Calculated properties

1. gas-phase dissociative electron attachment e⁻ + PtCpMe3 → PtMe3 + Cp⁻: PBE0-D3(BJ)//ωB97X-D3(BJ) (remark: not checked against measurements) thermochemical threshold energy at 0 K 1.41 eV
2. gas-phase dissociative electron attachment e⁻ + Si(GeH3)(NMe2)3 → Si(NMe2)3 + GeH3⁻: r2SCAN-D4//ωB97X-D3(BJ) (remark: not checked against measurements) thermochemical threshold energy at 0 K 1.39 eV
3. gas-phase dissociative ionization e⁻ + GeF(hmds) → Ge(hmds)⁺ + F + 2 e⁻, hmds: bis(trimethylsilyl)amido: PBE0-D3(BJ)//ωB97X-D3(BJ) (remark: not checked against measurements) thermochemical threshold energy at 0 K 11.05 eV
4. gas-phase ion-pair formation e⁻ + Ga(NH2)(NHtBu)2 → Ga(NH2)(NHtBu)⁻ + NHtBu⁺ (rearranged) + e⁻: B2GP-PLYP-D3(BJ)//ωB97X-D3(BJ) (remark: not checked against measurements) thermochemical threshold energy at 0 K 7.03 eV